[r²SCAN+rVV10] hydroxylated monoclinic ZrO2(-111) with terminal OH at 2.3, bridging OH at 2.3 and H2O at 2.3 per nm², etch step *Zr + *OH + HCl(g) + H2O(g) → *Zr-Cl + H2O(g) + H2O(g) (HCl turning OH into H2O, with H2O as the proton's relay), 1.33 nm² slab model: new Zr-Cl bond length in the product = 2.60 Å